When orthorhombic Ti2HfN3 (Immm) is calculated with GGA-PBE, the unit-cell edge length a is 3.088 Å, the b-axis length is 4.366 Å and the unit cell dimension c is 9.253 Å.
We ran GGA-PBE on Cu(Zn) (site 2 of 2) in monoclinic ordered ZnIn0.5Al1.5O4 (Cm) (1 in 4) and found that its unit-cell edge length a is 17.29 Å, its b-axis length is 3.170 Å, its unit cell dimension c is 5.532 Å, its average distance from the impurity site to the 4 nearest atoms is 1.984 Å and its ΔV_atom/V_atom is -0.138 %.
We ran GGA-PBEsol on a 2D slab of ReSSe and found that its unit-cell edge length a is 3.075 Å, its average nearest-neighbour interatomic distance is 2.430 Å, its out-of-plane distance between the outermost atoms is 3.425 Å and its mean interatomic distance between rhenium and its 6 nearest neighbouring atoms is 2.470 Å.
We ran GGA-PBEsol on Cl(Se) (site 1 of 3) in monoclinic ordered PbSn2S1.5Se1.5 (Pm) (1 in 6) and found that its unit-cell edge length a is 7.242 Å, its b-axis length is 4.203 Å, its unit cell dimension c is 10.18 Å, its average distance from the impurity site to the 6 nearest atoms is 3.051 Å and its ΔV_atom/V_atom is 0.916 %.
When Ge5Si7 (R3) is calculated with GGA-PBEsol, the unit-cell edge length a is 6.753 Å and the unit cell dimension c is 19.32 Å.
When S substituting for P in AlP (Imm2) (under -1% of biaxial strain in the (110) plane, 1 in 16) is calculated with GGA-PBEsol, the unit-cell edge length a is 3.830 Å, the b-axis length is 3.897 Å, the unit cell dimension c is 5.416 Å, the average distance from the impurity site to the 4 nearest atoms is 2.428 Å and the ΔV_atom/V_atom is -0.142 %.
When orthorhombic ordered W0.6Mo0.4 (Fmmm) is calculated with GGA-PBE, the unit-cell edge length a is 3.175 Å, the b-axis length is 4.504 Å, the unit cell dimension c is 22.41 Å, the theoretical density is 15.41 g/cm3, the average nearest-neighbour interatomic distance is 2.745 Å and the separation of the closest pair of atoms is 2.744 Å.
We ran LDA on N(C) (next to 3 Nb and 1 Si) in hexagonal NbSiC2 (P63mc) (1 in 16) and found that its unit-cell edge length a is 3.157 Å, its unit cell dimension c is 11.00 Å, its average distance from the impurity site to the 4 nearest atoms is 1.968 Å and its ΔV_atom/V_atom is -0.501 %.
When Ga substituting for Al (6-fold site) in θ-Al2O3 (C2/m) (1 in 12) is calculated with GGA-PBE, the unit-cell edge length a is 11.98 Å, the b-axis length is 2.956 Å, the unit cell dimension c is 5.686 Å, the average distance from the impurity site to the 6 nearest atoms is 2.018 Å and the ΔV_atom/V_atom is 1.297 %.
When Li substituting for Cd in defect chalcopyrite CdGa2Te4 (I-4) (1 in 5) is calculated with GGA-PBE, the unit-cell edge length a is 6.230 Å, the unit cell dimension c is 11.95 Å, the average distance from the impurity site to the 4 nearest atoms is 2.772 Å and the ΔV_atom/V_atom is -1.147 %.
When orthorhombic AgPt3 (Cmmm) (under +0.5% of biaxial strain in the (110) plane) is calculated with GGA-PBEsol, the unit-cell edge length a is 5.544 Å, the b-axis length is 5.599 Å and the unit cell dimension c is 3.959 Å.
When Ti(Bi) in tetragonal Bi2YO4Cl (P4/mmm) (1 in 8) is calculated with GGA-PBE, the unit-cell edge length a is 3.880 Å, the unit cell dimension c is 9.013 Å, the average distance from the impurity site to the 4 nearest atoms is 1.948 Å and the ΔV_atom/V_atom is -1.551 %.
We ran r²SCAN on P substituting for S in Cd4TeS3 (P-43m) (1 in 12) and found that its unit-cell edge length a is 6.049 Å, its average distance from the impurity site to the 4 nearest atoms is 2.517 Å and its ΔV_atom/V_atom is -0.098 %.
We ran GGA-PBEsol on Se(Cl) in triclinic NaO3Cl (P-1) (1 in 6) and found that its unit-cell edge length a is 4.101 Å, its b-axis length is 5.459 Å, its unit cell dimension c is 6.563 Å, its average distance from the impurity site to the 3 nearest atoms is 1.681 Å and its ΔV_atom/V_atom is 1.662 %.
We ran PBE+D3(BJ) on Sb(Se) in trigonal ZrSe2 (P-3m1) (under +0.75% of biaxial strain in the (0001) plane, 1 in 18) and found that its unit-cell edge length a is 3.768 Å, its unit cell dimension c is 6.014 Å, its average distance from the impurity site to the 3 nearest atoms is 2.909 Å and its ΔV_atom/V_atom is -0.148 %.
We ran r²SCAN+D3(BJ) on triclinic Mo2WNbS8 (P1) and found that its unit-cell edge length a is 3.222 Å, its b-axis length is 7.090 Å and its unit cell dimension c is 9.580 Å.